DFT results

compound; system; method; remark; spin splitting of the valence band edge (minority minus majority) [eV]
2H-MoS2 (P63/mmc) with 6.25% of the S atoms replaced by Br (2.3×10²¹ cm⁻³); bulk layered structure, periodically repeated neutral impurities, r2SCAN+rVV10 lattice of the pure host, spin-orbit coupling not included; HSE06 on r²SCAN+rVV10 geometries; "not checked against measurements; unreliable, as the coarse k-mesh may polarize the carriers falsely"; 0.104